{"compound": "Cl at an interstitial site in amorphous In-Ga-Zn oxide (In:Ga:Zn = 4:2:3 at. ratio)", "system": "at a site where it relaxes in charge state -1 to a chloride ion with Cl–Zn bond lengths of 2.39, 2.44 and 2.54 Å, Fermi level at the CBM, relative to ½Cl₂", "method": "DFT-HSE06", "remark": "a learned potential made the glass; not checked against measurements; one site in one model", "formation energy of the defect in the -1 charge state [eV]": -0.62}
{"compound": "COOH adsorbed on Mo(110) precovered with 5.3 Cl per nm²", "system": "1.12 nm² cell", "method": "r2SCAN+rVV10//rev-vdW-DF2", "remark": "the same calculation in rev-vdW-DF2 missed its lab check on clean surfaces", "formation energy relative to H₂O(g), CH₄(g) and H₂(g) [eV]": 1.00, "ΔE_ads relative to the clean surface (positive = weaker adsorption) [eV]": 0.39}
{"compound": "O at an interstitial site in amorphous In-Ga-Zn oxide (In:Ga:Zn = 3:1:1 at. ratio)", "system": "peroxide when q = 0, with d(O–In) = 2.19, 2.25 Å for one O, d(O–Zn) = 2.05 Å and d(O–In) = 2.23 Å for the other, ε_F at the CBM, O-rich limit (½O₂ reference)", "method": "HSE06 (relaxed in HSE06)", "remark": "a learned potential made the glass; not checked against measurements, and a related check on crystals missed; one site in one model", "formation energy of the defect in the 0 charge state [eV]": 0.88, "formation energy of the defect in the -1 charge state [eV]": 0.64}
{"compound": "atomic O adsorbed on N-terminated ε-TaN(10-11)", "method": "RPBE//rev-vdW-DF2", "remark": "the same calculation in rev-vdW-DF2 missed its lab check", "formation energy ΔE_f with respect to gaseous H₂O and H₂ [eV]": -1.91}
{"compound": "SiCl(ads) on Si-terminated t-MoSi₂(112) with preadsorbed Si (4.8 nm⁻²)", "system": "supercell area of 1.24 nm²", "method": "rev-vdW-DF2", "remark": "this method missed its lab check on clean surfaces", "formation energy relative to SiH₄(g), HCl(g) and H₂(g) [eV]": -1.55}
{"compound": "N on O's site in amorphous In-Ga oxide (In:Ga = 1:1)", "system": "at an O site originally bonded to In at 2.05 Å, In at 2.06 Å, In at 2.09 Å, Fermi level at the conduction band minimum, against ½N2 and ½O2", "method": "DFT-r2SCAN", "remark": "a learned potential made the glass; not checked against measurements, and a related check on crystals missed; one site in one model", "formation energy of the defect in the +1 charge state [eV]": 4.76, "formation energy of the defect in the -1 charge state [eV]": 4.44}
{"compound": "Ta2N", "space_group": "P-31m", "system": "neutral Ta vacancy", "method": "PBEsol on r2SCAN geometries", "remark": "not checked against measurements", "formation energy with μ_Ta = E_bulk(Ta) [eV]": 2.77}
{"compound": "Mo₂N(001) slab (β phase, Mo/N termination) with Mo(NH₃)F₃ adsorbed", "method": "optB88-vdW//rev-vdW-DF2", "remark": "the same calculation in rev-vdW-DF2 missed its lab check", "energy of formation from Mo(s), HF(g), NH₃(g) and H₂(g) [eV]": -4.81}